Simulation summary

gas-phase reaction NH2I → NHI + H / a collision-limit estimate on PBE0-D3(BJ) (remark: not checked against measurements) / log10 of an upper bound on the high-pressure rate constant in s⁻¹ at 200 °C -25.5 / log10 of an upper bound on the high-pressure rate constant in s⁻¹ at 300 °C -18.2 / log10 of an upper bound on the high-pressure rate constant in s⁻¹ at 400 °C -12.9
the gas-phase reaction GeCl3(NiPr2) → GeCl3 + NiPr2 / a collision-limit estimate on PBE0-D3(BJ) (remark: not checked against measurements) / log10 of an upper bound on the high-pressure rate constant in s⁻¹ at 200 °C -10.6 / log10 of an upper bound on the high-pressure rate constant in s⁻¹ at 300 °C -5.2 / log10 of an upper bound on the high-pressure rate constant in s⁻¹ at 400 °C -1.4
gas-phase reaction AlMe3(NH2Me) → AlMe3 + MeNH2 / a collision-limit estimate on ωB97M(2)//PBE0-D3(BJ) (remark: not checked against measurements) / log10 of an upper bound on the high-pressure rate constant in s⁻¹ at 200 °C 6.2 / log10 of an upper bound on the high-pressure rate constant in s⁻¹ at 300 °C 8.2 / log10 of an upper bound on the high-pressure rate constant in s⁻¹ at 400 °C 9.6
the gas-phase reaction Ti(NMe2)(OMe)3 → Ti(OMe)3 + NMe2 / a collision-limit estimate on PBE0-D3(BJ) (remark: not checked against measurements) / log10 of an upper bound on the high-pressure rate constant in s⁻¹ at 200 °C -9.7 / log10 of an upper bound on the high-pressure rate constant in s⁻¹ at 300 °C -4.3 / log10 of an upper bound on the high-pressure rate constant in s⁻¹ at 400 °C -0.5
the gas-phase reaction Sb(nPr)3 → Sb(nPr)2 + nPr / a collision-limit estimate on r²SCAN-D4//PBE0-D3(BJ) (remark: not checked against measurements) / log10 of an upper bound on the high-pressure rate constant in s⁻¹ at 200 °C -2.9 / log10 of an upper bound on the high-pressure rate constant in s⁻¹ at 300 °C 1.2 / log10 of an upper bound on the high-pressure rate constant in s⁻¹ at 400 °C 4.1
gas-phase reaction CoCl2(SMe2) → CoCl2 + Me2S / a collision-limit estimate on PBE0-D3(BJ) (remark: not checked against measurements) / log10 of an upper bound on the high-pressure rate constant in s⁻¹ at 200 °C 5.8 / log10 of an upper bound on the high-pressure rate constant in s⁻¹ at 300 °C 7.7 / log10 of an upper bound on the high-pressure rate constant in s⁻¹ at 400 °C 9.0
gas-phase reaction Si(OMe)4 → Si(OMe)3 + OMe / a collision-limit estimate on r²SCAN-D4//PBE0-D3(BJ) (remark: not checked against measurements) / log10 of an upper bound on the high-pressure rate constant in s⁻¹ at 200 °C -33.4 / log10 of an upper bound on the high-pressure rate constant in s⁻¹ at 300 °C -24.1 / log10 of an upper bound on the high-pressure rate constant in s⁻¹ at 400 °C -17.6
gas-phase reaction Ba(NMe2)2 → Ba(NMe2) + NMe2 / a collision-limit estimate on ωB97M(2)//PBE0-D3(BJ) (remark: not checked against measurements) / log10 of an upper bound on the high-pressure rate constant in s⁻¹ at 200 °C -8.9 / log10 of an upper bound on the high-pressure rate constant in s⁻¹ at 300 °C -4.0 / log10 of an upper bound on the high-pressure rate constant in s⁻¹ at 400 °C -0.6
the gas-phase reaction CrO → Cr + O / a collision-limit estimate on ωB97M-V//PBE0-D3(BJ) (remark: not checked against measurements; unsure, as CCSD(T) disagrees) / log10 of an upper bound on the high-pressure rate constant in s⁻¹ at 200 °C -29.9 / log10 of an upper bound on the high-pressure rate constant in s⁻¹ at 300 °C -22.1 / log10 of an upper bound on the high-pressure rate constant in s⁻¹ at 400 °C -16.5
the gas-phase reaction Zr(NHtBu)(OMe)3 → Zr(OMe)3 + NHtBu / a collision-limit estimate on ωB97M-V//PBE0-D3(BJ) (remark: not checked against measurements) / log10 of an upper bound on the high-pressure rate constant in s⁻¹ at 200 °C -22.4 / log10 of an upper bound on the high-pressure rate constant in s⁻¹ at 300 °C -14.8 / log10 of an upper bound on the high-pressure rate constant in s⁻¹ at 400 °C -9.5
gas-phase reaction Cu(Me-amd)2 → Cu(Me-amd) + Me-amd, Me-amd: N,N'-dimethylacetamidinato / a collision-limit estimate on PBE0-D3(BJ) (remark: not checked against measurements) / log10 of an upper bound on the high-pressure rate constant in s⁻¹ at 200 °C -11.7 / log10 of an upper bound on the high-pressure rate constant in s⁻¹ at 300 °C -6.2 / log10 of an upper bound on the high-pressure rate constant in s⁻¹ at 400 °C -2.3
the gas-phase reaction Se(NMe2)2 → Se(NMe2) + NMe2 / a collision-limit estimate on PBE0-D3(BJ) (remark: not checked against measurements) / log10 of an upper bound on the high-pressure rate constant in s⁻¹ at 200 °C 1.7 / log10 of an upper bound on the high-pressure rate constant in s⁻¹ at 300 °C 4.9 / log10 of an upper bound on the high-pressure rate constant in s⁻¹ at 400 °C 7.1
gas-phase reaction [Zr(nPr)4]2 → 2 Zr(nPr)4 / a collision-limit estimate on PBE0-D3(BJ) (remark: not checked against measurements; at the collision or kT/h limit) / log10 of an upper bound on the high-pressure rate constant in s⁻¹ at 200 °C 13.0
gas-phase reaction RuCp(SiH3)(CO)2 → Ru(SiH3)(CO)2 + Cp / a collision-limit estimate on CCSD(T)//PBE0-D3(BJ) (remark: not checked against measurements) / log10 of an upper bound on the high-pressure rate constant in s⁻¹ at 200 °C -31.7 / log10 of an upper bound on the high-pressure rate constant in s⁻¹ at 300 °C -22.5 / log10 of an upper bound on the high-pressure rate constant in s⁻¹ at 400 °C -16.0
gas-phase reaction GeH3(NH2) → GeH2(NH2) + H / a collision-limit estimate on CCSD(T)//PBE0-D3(BJ) (remark: not checked against measurements) / log10 of an upper bound on the high-pressure rate constant in s⁻¹ at 200 °C -21.4 / log10 of an upper bound on the high-pressure rate constant in s⁻¹ at 300 °C -14.7 / log10 of an upper bound on the high-pressure rate constant in s⁻¹ at 400 °C -10.1
the gas-phase reaction PtCl4 → PtCl3 + Cl / a collision-limit estimate on ωB97M(2)//PBE0-D3(BJ) (remark: not checked against measurements; the functionals disagree widely) / log10 of an upper bound on the high-pressure rate constant in s⁻¹ at 200 °C -2.1 / log10 of an upper bound on the high-pressure rate constant in s⁻¹ at 300 °C 1.3 / log10 of an upper bound on the high-pressure rate constant in s⁻¹ at 400 °C 3.6
gas-phase reaction [Sr(NMe2)2]2 → 2 Sr(NMe2)2 / a collision-limit estimate on ωB97M(2)//PBE0-D3(BJ) (remark: not checked against measurements) / log10 of an upper bound on the high-pressure rate constant in s⁻¹ at 200 °C -10.5 / log10 of an upper bound on the high-pressure rate constant in s⁻¹ at 300 °C -5.4 / log10 of an upper bound on the high-pressure rate constant in s⁻¹ at 400 °C -1.8
gas-phase reaction RuCpI(CO)2 → RuCpI(CO) + CO / a collision-limit estimate on r²SCAN-D4//PBE0-D3(BJ) (remark: not checked against measurements) / log10 of an upper bound on the high-pressure rate constant in s⁻¹ at 200 °C -2.8 / log10 of an upper bound on the high-pressure rate constant in s⁻¹ at 300 °C 0.9 / log10 of an upper bound on the high-pressure rate constant in s⁻¹ at 400 °C 3.4
the gas-phase reaction [Sc(OiPr)3]2 → 2 Sc(OiPr)3 / a collision-limit estimate on PBE0-D3(BJ) (remark: not checked against measurements) / log10 of an upper bound on the high-pressure rate constant in s⁻¹ at 200 °C -7.8 / log10 of an upper bound on the high-pressure rate constant in s⁻¹ at 300 °C -2.4 / log10 of an upper bound on the high-pressure rate constant in s⁻¹ at 400 °C 1.4
gas-phase reaction Ir(Me-amd)(chd) → Ir(Me-amd) + chd, Me-amd: N,N'-dimethylacetamidinato, chd: 1,3-cyclohexadiene / a collision-limit estimate on PBE0-D3(BJ) (remark: not checked against measurements) / log10 of an upper bound on the high-pressure rate constant in s⁻¹ at 200 °C -25.2 / log10 of an upper bound on the high-pressure rate constant in s⁻¹ at 300 °C -17.1 / log10 of an upper bound on the high-pressure rate constant in s⁻¹ at 400 °C -11.5
gas-phase reaction ZnMe2(NMe3) → ZnMe2 + NMe3 / a collision-limit estimate on r²SCAN-D4//PBE0-D3(BJ) (remark: not checked against measurements; at the collision or kT/h limit) / log10 of an upper bound on the high-pressure rate constant in s⁻¹ at 300 °C 13.1
gas-phase reaction WPhF5 → WF5 + Ph / a collision-limit estimate on CCSD(T)//PBE0-D3(BJ) (remark: not checked against measurements) / log10 of an upper bound on the high-pressure rate constant in s⁻¹ at 200 °C -7.0 / log10 of an upper bound on the high-pressure rate constant in s⁻¹ at 300 °C -2.3 / log10 of an upper bound on the high-pressure rate constant in s⁻¹ at 400 °C 0.9
the gas-phase reaction Mn(acac)2 → Mn(acac) + acac, acac: acetylacetonato / a collision-limit estimate on r²SCAN-D4//PBE0-D3(BJ) (remark: not checked against measurements) / log10 of an upper bound on the high-pressure rate constant in s⁻¹ at 200 °C -26.7 / log10 of an upper bound on the high-pressure rate constant in s⁻¹ at 300 °C -18.4 / log10 of an upper bound on the high-pressure rate constant in s⁻¹ at 400 °C -12.6
the gas-phase reaction In(OAc)3 → In(OAc)2 + OAc / a collision-limit estimate on PBE0-D3(BJ) (remark: not checked against measurements) / log10 of an upper bound on the high-pressure rate constant in s⁻¹ at 200 °C -21.9 / log10 of an upper bound on the high-pressure rate constant in s⁻¹ at 300 °C -14.6 / log10 of an upper bound on the high-pressure rate constant in s⁻¹ at 400 °C -9.5
gas-phase reaction SnH3(SH) → SnH3 + SH / a collision-limit estimate on ωB97M-V//PBE0-D3(BJ) (remark: not checked against measurements) / log10 of an upper bound on the high-pressure rate constant in s⁻¹ at 200 °C -16.8 / log10 of an upper bound on the high-pressure rate constant in s⁻¹ at 300 °C -10.9 / log10 of an upper bound on the high-pressure rate constant in s⁻¹ at 400 °C -6.8
gas-phase reaction MgCp(OH) → MgCp + OH / a collision-limit estimate on CCSD(T)//PBE0-D3(BJ) (remark: not checked against measurements) / log10 of an upper bound on the high-pressure rate constant in s⁻¹ at 200 °C -33.9 / log10 of an upper bound on the high-pressure rate constant in s⁻¹ at 300 °C -25.2 / log10 of an upper bound on the high-pressure rate constant in s⁻¹ at 400 °C -19.0
the gas-phase reaction Ta(OH)2 → Ta(OH) + OH / a collision-limit estimate on PBE0-D3(BJ) (remark: not checked against measurements; a ground state's spin is unsure; spin-orbit coupling is treated only roughly) / log10 of an upper bound on the high-pressure rate constant in s⁻¹ at 200 °C -43.5 / log10 of an upper bound on the high-pressure rate constant in s⁻¹ at 300 °C -32.9 / log10 of an upper bound on the high-pressure rate constant in s⁻¹ at 400 °C -25.5
the gas-phase reaction SF3 → SF2 + F / a collision-limit estimate on ωB97M(2)//PBE0-D3(BJ) (remark: not checked against measurements) / log10 of an upper bound on the high-pressure rate constant in s⁻¹ at 200 °C -9.6 / log10 of an upper bound on the high-pressure rate constant in s⁻¹ at 300 °C -5.1 / log10 of an upper bound on the high-pressure rate constant in s⁻¹ at 400 °C -2.0
gas-phase reaction BCl(NH2)2 → BCl(NH2) + NH2 / a collision-limit estimate on ωB97M(2)//PBE0-D3(BJ) (remark: not checked against measurements) / log10 of an upper bound on the high-pressure rate constant in s⁻¹ at 200 °C -41.1 / log10 of an upper bound on the high-pressure rate constant in s⁻¹ at 300 °C -30.7 / log10 of an upper bound on the high-pressure rate constant in s⁻¹ at 400 °C -23.4
gas-phase reaction AlCl2(hfac) → AlCl2 + hfac, hfac: hexafluoroacetylacetonato / a collision-limit estimate on r²SCAN-D4//PBE0-D3(BJ) (remark: not checked against measurements) / log10 of an upper bound on the high-pressure rate constant in s⁻¹ at 200 °C -40.7 / log10 of an upper bound on the high-pressure rate constant in s⁻¹ at 300 °C -29.8 / log10 of an upper bound on the high-pressure rate constant in s⁻¹ at 400 °C -22.2
gas-phase reaction SbCl2(OEt) → SbCl2 + OEt / a collision-limit estimate on r²SCAN-D4//PBE0-D3(BJ) (remark: not checked against measurements) / log10 of an upper bound on the high-pressure rate constant in s⁻¹ at 200 °C -11.9 / log10 of an upper bound on the high-pressure rate constant in s⁻¹ at 300 °C -6.4 / log10 of an upper bound on the high-pressure rate constant in s⁻¹ at 400 °C -2.5
gas-phase reaction Se(OtBu)2 → Se(OtBu) + OtBu / a collision-limit estimate on r²SCAN-D4//PBE0-D3(BJ) (remark: not checked against measurements) / log10 of an upper bound on the high-pressure rate constant in s⁻¹ at 200 °C -4.9 / log10 of an upper bound on the high-pressure rate constant in s⁻¹ at 300 °C -0.5 / log10 of an upper bound on the high-pressure rate constant in s⁻¹ at 400 °C 2.6